Calculated properties

With PBE, we obtain for Ga4N3As [Cm, no. 8] a mean N-site bond distance (CN = 4) of 2.048 Å.
With SevenNet-0 (machine-learned potential), we obtain for ordered GaAs0.6Sb0.4 [R3m, no. 160] ((0001) plane strained biaxially by -1%) a V/N of 25.8 Å3/atom.